DFT results

DFT (r2SCAN) gives tetragonal Ag1 Gd1 O1 Se1 (P4/nmm) an elastic constant C33 of 105.4 GPa, an elastic constant C44 of 29.07 GPa, a highest spin magnetic moment among all atomic sites of 6.920 Bohr magnetons, a ν_VRH of 0.296, an isotropic aggregate VP of 4.067 km/s and a S-wave velocity of the polycrystalline material of 2.190 km/s.